Crystal; Symmetry; Theory; Result; experiment
FeSeI; #9; r2SCAN; "largest local moment 3.41 μB; net magnetization 0.00 T; lowest energy among non-FM spin configurations, referenced to FM -473.2 meV per magnetic atom"; -
lithium niobate; #67; HSE06; computed minimum vertical gap between the valence and conduction bands 5.02 eV; LiNbO3 (R3c): smallest direct gap = 3.9 eV (single crystal, 298 K, direct transition)